{"formula": "amorphous multicomponent oxide with In, Ga and Zn cations in a mole ratio of 2:1:3", "case": "Zn atom (bonded to 4 O; 3.64 Å from the defect) at interstitial H (charge -1; as a hydroxyl; nearest metals Zn at 2.4 Å, Ga at 2.4 Å, In at 2.6 Å, In at 2.8 Å and Zn at 3.0 Å)", "xc": "HSE06 on r2SCAN geometries", "remark": "such values missed their lab check; a learned potential made the glass; metals trap two of the electrons, and in HSE06 such forms are almost never as stable as charge +1; the sign means little, as η is near 1", "QCC C_Q for Zn-67 [MHz]": -21.0}
{"formula": "aqueous cleavage of the Si-O bond of Si(CH3)2-O in the ring Si(CH3)2O(SiH2O)3 (a cluster model of a low-k organosilicate) by water", "case": "3 additional explicit water molecules, pure water, direct pathway without an adduct", "xc": "ωB97M-V/C-PCM//B3LYP-D4", "remark": "this method missed its lab check; the change with temperature is unreliable", "log10 k (Eyring, per bond, k in s⁻¹, 80 °C, pure water)": -9.9, "log10 k (Eyring, per bond, k in s⁻¹, 160 °C, pure water)": -7.6}
{"formula": "tetragonal perovskite barium titanium oxide", "case": "Ar in an interstitial position (Ar_i)", "xc": "HSE06", "remark": "the perfect host is probably unstable at 0 K; a lower state may be missing; the carriers may be the host's own; the host's gap is unsure; the guest may have taken a host atom's site; this method missed its lab check", "E(+2/0) - E_VBM [eV]": 2.27, "E_CBM - E(+2/0) [eV]": 1.08}
{"formula": "Si0.5Ge0.5(100)-(2×1), with one H on each dimer atom", "case": "etch step (*Ge)2(*SiH)Ge• + Cl2(g) → (*Ge)2(*SiH)GeCl + Cl(g) (the dangling bond taking Cl from Cl2), 1.22 nm² cell", "xc": "r2SCAN+rVV10", "remark": "its k-points omit Γ, so the gap may be too wide; one random arrangement of the alloy", "highest occupied level of the slab relative to the vacuum level before reaction [eV]": -4.99, "LUMO level of the slab before the etch step (E_vac = 0) [eV]": -4.10}
{"formula": "RuAl", "sg": "Pm-3m", "case": "randomly placed interstitial B atoms, 6.1 per 100 lattice sites", "xc": "PBEsol", "Fermi-level DOS per atom [states/(eV atom)]": 0.61}
{"formula": "bixbyite indium sesquioxide", "sg": "No. 206", "case": "pair made of In-site Ge and In-site Zn (Ge_In–Zn_In), charge +1, spin 1/2, on the In site with 6 O at a mean 2.18 Å and the In site with 6 O at a mean 2.19 Å, about C1 symmetry, nucleus: Ge with 6 O at 1.89 to 1.98 Å, part of the defect, 5.23 Å from the atom with the most spin", "xc": "PBEsol on HSE06 geometries", "remark": "a lower, rearranged state exists; the isotropic part lacks core polarization", "isotropic ⁷³Ge hyperfine constant [MHz]": 0.75, "uniaxial part (A∥ − A_iso)/2 of the Ge-73 hyperfine tensor [MHz]": -0.02}
{"formula": "short-circuited W(110)/Pca2_1-HfO2(001)/W(110) heterostructure", "case": "8 cation planes thick, bcc W strained to fit the film, abrupt single-domain model, polarization counted from cubic fluorite, with 1/2 N added for each outermost cation at its top interface, at the top electrode", "xc": "PBEsol with a finer k-mesh on r2SCAN+rVV10 geometries", "remark": "the same calculation in r2SCAN+rVV10 missed its lab check; includes any change in the interface's bonding", "change in electron Schottky barrier height on polarization reversal (P away from minus toward the electrode) [eV]": -0.06}
{"formula": "zincblende ZnO with 4.17% Zr and 4.17% charge-compensating vacancies on the cation sublattice", "case": "zero external stress, random alloy modelled by one Zn44Zr2O48 SQS", "xc": "HSE06 on r2SCAN+rVV10 geometries", "remark": "not checked against measurements", "energy relative to the wurtzite phase [meV per formula unit]": 9.6}
{"formula": "added Rh atom in a-As2Se3", "case": "charge state q = 0, arithmetic mean over cells", "xc": "r2SCAN", "remark": "a learned potential made the glass; the guest binds to a flaw of the glass in some cells", "Bader charge of rhodium (Rh) at the beginning of the diffusion hop [e]": 0.20, "net spin moment at the initial site of the migration path [μ_B]": 1, "nearest-neighbor distance of Rh in the initial state of migration [Å]": 2.36, "distortion energy of the amorphous matrix in the initial state of migration [eV]": 2.96}
{"formula": "quartz-type germanium oxide", "case": "Ge-site Li (Li_Ge)", "xc": "G0W0 from r2SCAN + r2SCAN relaxation energies", "remark": "the host's gap may be too narrow; the carriers probably lie mostly on the host's atoms; not converged with the cell's size; not checked against measurements", "E(+2/+1) - E_VBM [eV]": 2.12, "E(0/-1) - E_VBM [eV]": 3.36}
{"formula": "the reaction CH2C* → CHC* + H* on Al-terminated D023-ZrAl3(110)", "xc": "harmonic transition-state theory on rev-vdW-DF2", "remark": "this method missed its lab check on barriers", "log10 k_fwd (s⁻¹) at 200 °C": 2.0, "log10 k_fwd (s⁻¹) at 300 °C": 3.9, "log10 k_fwd (s⁻¹) at 400 °C": 5.4, "common logarithm of the rate constant of the back reaction in s⁻¹ per site, at 300 °C and unit coverages": 7.6}
{"formula": "V_O–Cl complex near the m-HfO2(001)/a-SiO2 interface", "case": "distance to interface 1 = 0.7 Å, in m-HfO2", "xc": "HISS", "remark": "one site in one model; the same calculation in HSE06 missed its lab check", "height of the 0/-1 charge-state transition level above the valence band maximum of monoclinic HfO2 [eV]": 6.19}
{"formula": "cluster of 4 Re atoms on Co(0001)", "case": "no reaction with the surface", "xc": "r2SCAN+rVV10", "remark": "this method missed its lab check; the program warned about an electronic state", "E_upright/heaped − E_flat [eV]": 1.97}
{"formula": "wurtzite-phase AlN(0001) layer between two platinum (111) contacts held at the same potential", "case": "8 cation planes thick, fcc Pt strained to fit the film, abrupt single-domain model, with 1/3 N added for each outermost cation at its top interface, polarized toward the top interface, at the interface that the polarization points away from", "xc": "r2SCAN+rVV10", "remark": "not checked against measurements; an electrode reconstructed", "interface distance d from the film's terminal cations to the electrode's first atomic layer [Å]": 2.64, "rumpling of the electrode's first atomic plane [Å]": 0.40, "total Bader charge in the interface-side half of the electrode slab [e/nm²]": 1.17, "mean Bader charge q_Bader of the film's outermost N [e]": -1.95, "maximum height of the film's N atoms above its outermost cation plane [Å]": 0.51}
{"formula": "amorphous phase of ZnSnO3", "case": "reaction Zn-O + HCl → Zn-Cl + H-O of one molecule with one Zn-O bond, at one 2 Å bond picked for a low transition state and for a low product, with the attacked Zn bonded to 4 O, and the leaving O to 1 Zn and 2 Sn at angles of 102° and 117° to the bond, in the product", "xc": "r2SCAN+rVV10", "remark": "a learned potential made the glass; other bonds change too; the molecule falls apart with no barrier", "distance between the attacked Zn and the leaving O [Å]": 3.12, "Zn(attacked)–Cl(molecule) distance [Å]": 2.35, "d(Cl_molecule–H_transferred) [Å]": 2.06, "d(O_leaving–H_transferred) [Å]": 0.98}
{"formula": "gaseous SiH3", "case": "name: silyl radical", "xc": "G0W0@ωB97X-D3(BJ)//ωB97X-D3(BJ)", "remark": "not checked against measurements", "ionization energy of occupied level 1, counted from the highest, degenerate levels grouped [eV]": 9.0, "ionization energy of occupied level 2, counted from the highest, degenerate levels grouped [eV]": 13.0, "ionization energy of occupied level 3, counted from the highest, degenerate levels grouped [eV]": 17.7, "ionization energy of occupied level 4, counted from the highest, degenerate levels grouped [eV]": 18.3}
{"formula": "aqueous [Hf(C3H6NO3)(OH)3(H2O)]", "case": "distorted octahedral, singlet, ligand bound by 1 alcohol O and 1 carboxyl O, protonated at amine N; ligand, in any protonation state: L-serinate", "xc": "ωB97M-V/SMD//B3LYP-D4 with no outer waters", "WBI for Hf–O (ligand alcohol donor)": 0.71, "Wiberg bond index (WBI) for Hf–O(carboxyl)": 0.39, "smallest Wiberg bond order among the Hf–OH bonds": 0.77, "maximum Hf–OH Wiberg bond index": 0.80, "Wiberg bond index (WBI) of the Hf–water bond": 0.23}
{"formula": "amorphous multicomponent oxide with In, Ga and Zn cations in a mole ratio of 1:3:6", "case": "O atom (bonded to 4 Zn at 1.97 to 2.00 Å), pristine structure from quench run 7", "xc": "r2SCAN with semicore states", "remark": "such values missed their lab check; a learned potential made the glass", "nuclear quadrupole coupling constant C_Q of ¹⁷O [MHz]": 1.72}
{"formula": "gallium zinc oxide (amorphous, 2 Ga per 1 Zn)", "case": "O atom (bonded to 2 Ga and 1 Zn; 2.58 Å from the defect) at an O vacancy holding two H (charge 0; as two H on metals; the missing O was bonded to 3 Ga; nearest metals Ga at 1.8 Å, Ga at 2.1 Å, Ga at 2.2 Å, Zn at 3.4 Å and Ga at 3.5 Å)", "xc": "r2SCAN", "remark": "not checked against measurements; a learned potential made the glass; with the core hole its sign may differ", "O 1s binding energy shift without final-state effects, relative to the O average in the defect-free film [eV]": 0.04, "initial-state ΔBE(O 1s) vs. the same atom without the defect [eV]": 0.22}
{"formula": "amorphous Al2O3 on amorphous InGaZnO4", "case": "Al atom (bonded to 3 O at 1.73 to 1.74 Å and 1 Cl at 2.18 Å; bonded to the added Cl; 3.9 Å into the amorphous Al2O3 from the interface) at an O vacancy with added Cl (charge +1; 2.1 Å into the amorphous Al2O3 from the interface) in a stack", "xc": "HSE06 ΔSCF", "remark": "atoms' shifts narrowly missed their lab check; one small model of the interface; includes a wider rearrangement of the stack; the frozen core made Al's shifts 12% off in test molecules", "Al 2p CLS vs. mean BE inside defect-free a-Al2O3 [eV]": 0.34}
{"formula": "tetragonal niobium trialuminide", "sg": "No. 139", "case": "vacancy-mediated migration of Cu, substituting for Al, as a complex with a vacant Al site", "xc": "r2SCAN", "magnetic moment of Cu at the transition state [μ_B]": 0, "relaxation volume ΔV_rel at the transition state [Å^3]": -0.5, "minimum Cu-Al distance at the transition state [Å]": 2.34, "minimum Cu-Nb distance at the transition state [Å]": 2.65}
{"formula": "wurtzite GaN", "sg": "P63mc", "case": "As on N's site next to Li on Ga's site, charge +1, spin 1/2, about C1 symmetry, nucleus: N with 3 Ga at 1.89 to 1.91 Å and 1 Li at 1.93 Å, 2.84 Å from the atom with the most spin", "xc": "r2SCAN on HSE06 geometries", "remark": "a lower, rearranged state exists; in a test radical the isotropic part was over 25% off the all-electron value", "¹⁴N isotropic hyperfine coupling constant [MHz]": 17.9, "nitrogen-14 anisotropic hyperfine parameter (A∥ − a)/2 [MHz]": 5.25}
{"formula": "quartz (silicon(IV) oxide)", "sg": "No. 154", "case": "pair made of Si-site Hf and O-site S (Hf_Si–S_O), charge +1, spin 1/2, about C1 symmetry, nucleus: O with 2 Si at 1.60 to 1.62 Å, 3.05 Å from the atom with the most spin, the higher in isotropic coupling's size of 2 such", "xc": "PBEsol on HSE06 geometries", "isotropic hyperfine parameter a for ¹⁷O [MHz]": -1.78, "anisotropic ¹⁷O hyperfine coupling constant b (A∥ = a + 2b) [MHz]": -3.12, "¹⁷O CQ [MHz]": -4.71, "∫(ρ↑ − ρ↓) dV over the atom's Voronoi cell [electrons]": 0.019}
{"formula": "SiO2 glass with six Si atoms per OH group (represented by Si36O75H6)", "case": "reaction Si-OH + H2S → Si-SH + H2O of one molecule with one Si-OH bond, for one reaction site picked to give a low-energy transition state, where O joining 1 H and 1 Si at 119° is displaced from Si bonded to 4 O, breaking a 1.61 Å bond", "xc": "rev-vdW-DF2 on r2SCAN+rVV10 geometries", "remark": "not checked against measurements; the glass is a bond-switching model", "relative energy ΔE of the reactant complex (free gas + empty glass = 0) [eV]": -0.46}